We ran r2SCAN+rVV10 on Ti2Zr2Se7Te (#6) and found that its V/N is 24.7 Å3/atom.

We ran r²SCAN on a lead-on-indium substitution in PtIn2 (#225) (1 in every 16 substituted) and found that its DOS within ~0.4 eV of E_F is 0.409 states/eV per atom.